DFT results

r2SCAN on HSE06 geometries run on monoclinic HfO2 in P21/c, Nb on Hf's site next to interstitial O, charge -2, spin 1/2, about C1 symmetry, nucleus: Nb with 8 O at 2.03 to 2.37 Å, part of the defect and with the most spin finished: net spin on the atom (in its Voronoi cell) = 0.764 electrons
DD-PBE0 on HSE06 geometries run on 4H-SiC in P63mc, Sc on Si's site next to vanadium (V, which isn't a vacancy) on Si's site, 4H polytype, charge -1, spin 1/2, on the quasi-cubic site of Si and the quasi-cubic site of Si, about C1 symmetry, nucleus: V with 4 C at 1.88 to 2.00 Å, part of the defect and with the most spin finished: net spin on the atom (in its Voronoi cell) = 0.985 electrons
DD-PBE0 on HSE06 geometries run on Si (silicon), complex formed by a substitutional Te impurity and a substitutional Au impurity (TeSi–AuSi), charge +1, spin 1, about C3v symmetry, nucleus: Au with 3 Si at 2.40 Å and 1 Te at 2.74 Å, part of the defect and with the most spin (remark: the ground state is unsure) finished: net spin on the atom (in its Voronoi cell) = 0.333 electrons
r2SCAN on HSE06 geometries run on HfZrO4 in Pc, N on O's site next to N on O's site, polar orthorhombic phase, Hf and Zr in alternate (001) planes, charge -1, spin 1/2, on the O site with 2 Hf and 1 Zr at a mean 2.11 Å and the O site with 2 Hf and 2 Zr at a mean 2.19 Å, about C1 symmetry, nucleus: Zr with 5 O at 2.06 to 2.29 Å and 2 N at 2.09 to 2.21 Å, 2.21 Å from the atom with the most spin (remark: this charge is never the stable one) finished: net spin on the atom (in its Voronoi cell) = -0.016 electrons